| Compound | Case | Functional | Remark | Initial-state O 1s binding energy relative to the average for oxygen in the defect-free film [eV] | O 1s binding energy shift in the initial-state approximation, relative to the same atom without the defect [eV] |
|---|---|---|---|---|---|
| a-Ga-Zn-O (cation ratio Ga:Zn = 1:5) | O atom (bonded to 1 Ga and 3 Zn; 3.84 Å from the defect) at an O vacancy holding two H (charge +2; as one H on metal and a hydroxyl; the missing O was bonded to 4 Zn; nearest metals Zn at 1.9 Å, Zn at 2.0 Å, Zn at 2.4 Å, Zn at 2.7 Å and Zn at 3.5 Å) | r²SCAN | not checked against measurements; a learned potential made the glass; without the cell's charged background, about 0.2 eV higher per unit of positive charge; with the core hole its sign may differ | 0.35 | 0.27 |
| amorphous Ga-Zn oxide (Ga:Zn = 2:1) | O atom (bonded to 3 Ga and 1 Zn; to 2 Ga and 1 Zn without the defect; 3.60 Å from the defect) at interstitial H (charge -1; as a hydroxyl; nearest metals Ga at 2.2 Å, Ga at 2.2 Å, Zn at 2.4 Å, Ga at 2.9 Å and Ga at 3.1 Å) | r²SCAN | not checked against measurements; a learned potential made the glass; metals trap two of the electrons; without the cell's charged background, about 0.2 eV higher per unit of positive charge; with the core hole its sign may differ | -0.35 | -0.81 |
| amorphous In-Ga oxide (In:Ga = 3:1) | O atom (bonded to 3 In; 2.62 Å from the defect) at interstitial H (charge -1; as H on metal; nearest metals In at 1.7 Å, In at 2.0 Å, In at 3.0 Å, In at 3.3 Å and In at 3.4 Å) | r²SCAN | not checked against measurements; a learned potential made the glass; usually not the lowest form at this charge; without the cell's charged background, about 0.2 eV higher per unit of positive charge; with the core hole its sign may differ | -0.74 | 0.00 |
| a-Ga-Zn-O (cation ratio Ga:Zn = 1:1) | O atom (bonded to 2 Ga and 1 Zn; 2.93 Å from the defect) at an O vacancy holding one H (charge +1; as H on metal; the missing O was bonded to 1 Ga and 3 Zn; nearest metals Zn at 1.7 Å, Zn at 2.0 Å, Ga at 2.1 Å, Zn at 2.9 Å and Ga at 3.4 Å) | r²SCAN | not checked against measurements; a learned potential made the glass; without the cell's charged background, about 0.2 eV higher per unit of positive charge; with the core hole its sign may differ | -0.19 | -0.06 |
| In-Ga-Zn oxide (amorphous, 1:1:4 metal atomic ratio) | O atom (bonded to 1 In and 3 Zn; 3.05 Å from the defect) at an O vacancy holding one H (charge +1; as H on metal; the missing O was bonded to 1 In and 2 Zn; nearest metals Zn at 1.7 Å, Zn at 1.7 Å, Zn at 2.8 Å, In at 3.0 Å and In at 3.3 Å) | r²SCAN | not checked against measurements; a learned potential made the glass; includes a lasting rearrangement of the glass; without the cell's charged background, about 0.2 eV higher per unit of positive charge; with the core hole its sign may differ | -0.01 | -0.26 |
| In-Ga-Zn oxide (amorphous, 4:1:1 metal atomic ratio) | O atom (bonded to 1 In and 2 Zn; to 2 In and 2 Zn without the defect; 3.46 Å from the defect) at an O vacancy (charge +2; the missing O was bonded to 4 In; nearest metals In at 2.0 Å, In at 2.3 Å, In at 2.5 Å, In at 2.6 Å and In at 3.1 Å) | r²SCAN | not checked against measurements; a learned potential made the glass; includes a lasting rearrangement of the glass; without the cell's charged background, about 0.2 eV higher per unit of positive charge; with the core hole its sign may differ | -0.24 | -0.29 |
| In-Ga-Zn oxide (amorphous, 3:1:1 metal atomic ratio) | O atom (bonded to 3 In and 1 Ga; 2.78 Å from the defect) at an O vacancy with one H 4.0 Å away (charge -1; as H on metal; the missing O was bonded to 2 In and 2 Zn; the metals nearest to the vacant site are Ga at 1.6 Å, In at 1.6 Å, Zn at 2.1 Å, Ga at 3.2 Å and Zn at 3.4 Å) | r²SCAN | not checked against measurements; a learned potential made the glass; it may ionize in a larger cell; metals trap two of the electrons, and in HSE06 such forms are almost never as stable as charge +1; without the cell's charged background, about 0.2 eV higher per unit of positive charge; with the core hole its sign may differ | -0.15 | -0.01 |
| a-In-Ga-O (cation ratio In:Ga = 1:2) | O atom (bonded to 2 In and 2 Ga; to 1 In and 2 Ga without the defect; 3.33 Å from the defect) at an O vacancy holding two H (charge +2; as one H on metal and a hydroxyl; the missing O was bonded to 2 In and 1 Ga; nearest metals Ga at 1.9 Å, In at 2.3 Å, In at 2.4 Å, In at 3.4 Å and Ga at 3.5 Å) | r²SCAN | not checked against measurements; a learned potential made the glass; includes a lasting rearrangement of the glass; without the cell's charged background, about 0.2 eV higher per unit of positive charge; with the core hole its sign may differ | 0.72 | 0.28 |
| a-In-Ga-O (cation ratio In:Ga = 2:1) | O atom (of a hydroxyl; neighbours In at 2.15 Å (which has 5 O), In at 2.30 Å (7 O), In at 2.56 Å (7 O); H at 0.967 Å; 0.97 Å from the defect) at interstitial H (charge -1; as a hydroxyl; nearest metals In at 2.6 Å, In at 2.6 Å, Ga at 2.8 Å, Ga at 2.9 Å and In at 2.9 Å) | r²SCAN | not checked against measurements; a learned potential made the glass; it may ionize in a larger cell; metals trap two of the electrons, and in HSE06 such forms are almost never as stable as charge +1; includes a lasting rearrangement of the glass; without the cell's charged background, about 0.2 eV higher per unit of positive charge; with the core hole its sign may differ | -0.04 | 0.47 |
| In-Ga-Zn oxide (amorphous, 2:3:1 metal atomic ratio) | O atom (bonded to 3 Ga; to 1 In and 2 Ga without the defect; 3.62 Å from the defect) at interstitial H (charge +1; as a hydroxyl; nearest metals Ga at 2.3 Å, Ga at 2.5 Å, Ga at 2.5 Å, Ga at 2.9 Å and Zn at 3.0 Å) | r²SCAN | not checked against measurements; a learned potential made the glass; includes a lasting rearrangement of the glass; without the cell's charged background, about 0.2 eV higher per unit of positive charge; with the core hole its sign may differ | 0.63 | 0.92 |
| a-In-Ga-O (cation ratio In:Ga = 1:5) | O atom (bonded to 1 In and 2 Ga; 2.14 Å from the defect) at interstitial H (charge -1; as a hydroxyl; nearest metals Ga at 2.2 Å, Ga at 2.3 Å, Ga at 2.3 Å, Ga at 2.6 Å and Ga at 2.7 Å) | r²SCAN | not checked against measurements; a learned potential made the glass; metals trap two of the electrons, and in HSE06 such forms are almost never as stable as charge +1; includes a lasting rearrangement of the glass; without the cell's charged background, about 0.2 eV higher per unit of positive charge; with the core hole its sign may differ | -0.50 | -0.21 |
| a-In-Zn-O (cation ratio In:Zn = 2:1) | O atom (bonded to 2 In and 2 Zn; 3.44 Å from the defect) at interstitial H (charge -1; as H on metal; nearest metals In at 1.8 Å, In at 1.9 Å, Zn at 2.6 Å, In at 3.2 Å and Zn at 3.5 Å) | r²SCAN | not checked against measurements; a learned potential made the glass; usually not the lowest form at this charge; without the cell's charged background, about 0.2 eV higher per unit of positive charge; with the core hole its sign may differ | 0.03 | 0.28 |
| In-Ga-Zn oxide (amorphous, 2:1:3 metal atomic ratio) | O atom (bonded to 1 In, 1 Ga and 2 Zn; 3.13 Å from the defect) at an O vacancy holding two H (charge +2; as one H on metal and a hydroxyl; the missing O was bonded to 3 In and 1 Zn; nearest metals In at 2.0 Å, Zn at 2.3 Å, In at 2.4 Å, In at 2.8 Å and Zn at 2.8 Å) | r²SCAN | not checked against measurements; a learned potential made the glass; without the cell's charged background, about 0.2 eV higher per unit of positive charge; with the core hole its sign may differ | 0.79 | 0.34 |
| In-Ga-Zn oxide (amorphous, 5:1:6 metal atomic ratio) | O atom (bonded to 1 In, 1 Ga and 2 Zn; 3.42 Å from the defect) at an O vacancy holding one H (charge +1; as H on metal; the missing O was bonded to 4 Zn; nearest metals Zn at 1.9 Å, Zn at 1.9 Å, Zn at 1.9 Å, Zn at 2.2 Å and Ga at 3.4 Å) | r²SCAN | not checked against measurements; a learned potential made the glass; without the cell's charged background, about 0.2 eV higher per unit of positive charge; with the core hole its sign may differ | -0.17 | -0.03 |
| In-Ga-Zn oxide (amorphous, 1:3:2 metal atomic ratio) | O atom (bonded to 1 In, 1 Ga and 2 Zn; 3.55 Å from the defect) at interstitial H (charge -1; as a hydroxyl; nearest metals Ga at 2.4 Å, Zn at 2.5 Å, In at 2.6 Å, Zn at 2.8 Å and Zn at 2.8 Å) | r²SCAN | not checked against measurements; a learned potential made the glass; metals trap two of the electrons, and in HSE06 such forms are almost never as stable as charge +1; without the cell's charged background, about 0.2 eV higher per unit of positive charge; with the core hole its sign may differ | 0.13 | 0.12 |
| In-Ga-Zn oxide (amorphous, 1:3:6 metal atomic ratio) | O atom (bonded to 1 In and 2 Ga; 3.42 Å from the defect) at an O vacancy (charge +2; the missing O was bonded to 1 In, 1 Ga and 2 Zn; nearest metals Ga at 2.2 Å, Zn at 2.2 Å, Zn at 2.3 Å, In at 2.5 Å and Zn at 2.9 Å) | r²SCAN | not checked against measurements; a learned potential made the glass; without the cell's charged background, about 0.2 eV higher per unit of positive charge; with the core hole its sign may differ | 0.42 | 0.20 |
| a-Ga-Zn-O (cation ratio Ga:Zn = 1:2) | O atom (bonded to 1 Ga and 3 Zn; 2.95 Å from the defect) at an O vacancy (charge +2; the missing O was bonded to 1 Ga and 2 Zn; nearest metals Zn at 2.4 Å, Ga at 2.4 Å, Zn at 3.0 Å, Zn at 3.2 Å and Zn at 3.5 Å) | r²SCAN | not checked against measurements; a learned potential made the glass; without the cell's charged background, about 0.2 eV higher per unit of positive charge; with the core hole its sign may differ | 0.75 | 0.75 |
| In-Ga-Zn oxide (amorphous, 2:1:2 metal atomic ratio) | O atom (bonded to 2 In and 1 Zn; 3.44 Å from the defect) at interstitial H (charge +1; as a hydroxyl; nearest metals Zn at 2.5 Å, In at 2.6 Å, In at 2.7 Å, Zn at 2.9 Å and In at 3.1 Å) | r²SCAN | not checked against measurements; a learned potential made the glass; without the cell's charged background, about 0.2 eV higher per unit of positive charge; with the core hole its sign may differ | -0.48 | 0.06 |
| amorphous InGaZnO4 (cooled at 3 K/ps) | O atom (bonded to 1 In, 1 Ga and 1 Zn; 2.66 Å from the defect) at an O vacancy with one H 2.4 Å away (charge -1; as H on metal; the missing O was bonded to 2 Ga and 1 Zn; the metals nearest to the vacant site are Zn at 1.4 Å, Ga at 1.4 Å, Ga at 2.0 Å, Zn at 3.4 Å and Zn at 3.7 Å) | r²SCAN | not checked against measurements; a learned potential made the glass; it may ionize in a larger cell; metals trap two of the electrons, and in HSE06 such forms are almost never as stable as charge +1; without the cell's charged background, about 0.2 eV higher per unit of positive charge; with the core hole its sign may differ | -0.35 | -0.39 |
| a-In-Ga-O (cation ratio In:Ga = 1:1) | O atom (neighbours Ga at 1.84 Å (which has 4 O), Ga at 1.86 Å (4 O), In at 2.16 Å (5 O); 3.61 Å from the defect) at an O vacancy (charge +2; the missing O was bonded to 1 In and 2 Ga; nearest metals Ga at 1.8 Å, In at 1.9 Å, Ga at 2.9 Å, Ga at 3.2 Å and In at 3.7 Å) | r²SCAN | not checked against measurements; a learned potential made the glass; without the cell's charged background, about 0.2 eV higher per unit of positive charge; with the core hole its sign may differ | 0.45 | 0.71 |
| amorphous Ga2O3 | O atom (bonded to 4 Ga; to 3 Ga without the defect; 3.49 Å from the defect) at an O vacancy with one H 2.9 Å away (charge -1; as H on metal; the missing O was bonded to 3 Ga; the metals nearest to the vacant site are Ga at 1.3 Å, Ga at 1.6 Å, Ga at 2.6 Å, Ga at 3.5 Å and Ga at 3.5 Å) | r²SCAN | not checked against measurements; a learned potential made the glass; metals trap two of the electrons; without the cell's charged background, about 0.2 eV higher per unit of positive charge; with the core hole its sign may differ | -0.23 | -0.48 |
| a-In-Zn-O (cation ratio In:Zn = 1:2) | O atom (bonded to 2 In and 2 Zn; 1.93 Å from the defect) at interstitial H (charge +1; as a hydroxyl; nearest metals Zn at 2.3 Å, Zn at 2.5 Å, In at 2.7 Å, In at 2.7 Å and In at 2.7 Å) | r²SCAN | not checked against measurements; a learned potential made the glass; without the cell's charged background, about 0.2 eV higher per unit of positive charge; with the core hole its sign may differ | 0.50 | 0.23 |
| a-In-Zn-O (cation ratio In:Zn = 1:1) | O atom (bonded to 1 In and 3 Zn; 3.69 Å from the defect) at interstitial H (charge -1; as a hydroxyl; nearest metals In at 2.6 Å, Zn at 2.6 Å, In at 2.6 Å, In at 2.9 Å and Zn at 2.9 Å) | r²SCAN | not checked against measurements; a learned potential made the glass; metals trap two of the electrons, and in HSE06 such forms are almost never as stable as charge +1; includes a lasting rearrangement of the glass; without the cell's charged background, about 0.2 eV higher per unit of positive charge; with the core hole its sign may differ | 0.28 | -0.05 |
| In-Ga-Zn oxide (amorphous, 1:1:2 metal atomic ratio) | O atom (bonded to 3 In and 1 Zn; 3.08 Å from the defect) at an O vacancy (charge +2; the missing O was bonded to 4 In; nearest metals In at 2.3 Å, In at 2.4 Å, In at 2.4 Å, Zn at 2.8 Å and In at 3.3 Å) | r²SCAN | not checked against measurements; a learned potential made the glass; includes a lasting rearrangement of the glass; without the cell's charged background, about 0.2 eV higher per unit of positive charge; with the core hole its sign may differ | 0.44 | 0.19 |
| In-Ga-Zn oxide (amorphous, 3:2:1 metal atomic ratio) | O atom (bonded to 2 Ga and 1 Zn; 3.41 Å from the defect) at an O vacancy (charge +2; the missing O was bonded to 1 In, 1 Ga and 2 Zn; nearest metals Ga at 2.3 Å, Zn at 2.3 Å, Zn at 2.5 Å, In at 2.6 Å and Zn at 3.1 Å) | r²SCAN | not checked against measurements; a learned potential made the glass; without the cell's charged background, about 0.2 eV higher per unit of positive charge; with the core hole its sign may differ | -0.09 | -0.14 |
| In-Ga-Zn oxide (amorphous, 10:1:1 metal atomic ratio) | O atom (bonded to 3 In; 2.44 Å from the defect) at an O vacancy (charge 0; the missing O was bonded to 2 In, 1 Ga and 1 Zn; nearest metals In at 1.4 Å, Ga at 1.7 Å, In at 2.5 Å, Zn at 2.6 Å and In at 3.5 Å) | r²SCAN | not checked against measurements; a learned potential made the glass; with the core hole its sign may differ | -0.42 | 0.21 |
| a-Ga-Zn-O (cation ratio Ga:Zn = 5:1) | O atom (bonded to 3 Ga; 3.23 Å from the defect) at an O vacancy with one H 2.2 Å away (charge -1; as H on metal; the missing O was bonded to 2 Ga and 1 Zn; the metals nearest to the vacant site are Ga at 1.6 Å, Ga at 1.7 Å, Zn at 2.4 Å, Ga at 3.0 Å and Ga at 3.1 Å) | r²SCAN | not checked against measurements; a learned potential made the glass; metals trap two of the electrons; without the cell's charged background, about 0.2 eV higher per unit of positive charge; with the core hole its sign may differ | -0.83 | -0.20 |
| amorphous In-Ga-Zn oxide (In:Ga:Zn = 1:4:1) | O atom (bonded to 2 Ga and 1 Zn; 3.88 Å from the defect) at an O vacancy (charge 0; the missing O was bonded to 3 Ga; nearest metals Ga at 1.2 Å, Ga at 1.7 Å, Ga at 3.0 Å, Zn at 3.1 Å and Ga at 3.5 Å) | r²SCAN | not checked against measurements; a learned potential made the glass; with the core hole its sign may differ | -0.02 | -0.07 |
| In-Ga-Zn oxide (amorphous, 5:1:3 metal atomic ratio) | O atom (bonded to 3 In and 1 Zn; 3.73 Å from the defect) at interstitial H (charge -1; as H on metal; nearest metals Zn at 1.7 Å, In at 1.9 Å, Zn at 2.6 Å, In at 3.2 Å and In at 3.3 Å) | r²SCAN | not checked against measurements; a learned potential made the glass; usually not the lowest form at this charge; includes a lasting rearrangement of the glass; without the cell's charged background, about 0.2 eV higher per unit of positive charge; with the core hole its sign may differ | -0.47 | -0.09 |